HfTi3OsIr3Sb4 (space group No. 160) by phonons alone in r2SCAN, at 300 K → electron MFP at 300 K 3.8 nm
KTlTe (space group No. 62) by r2SCAN+rVV10 → shear modulus of elasticity 5 GPa, tensile modulus 13 GPa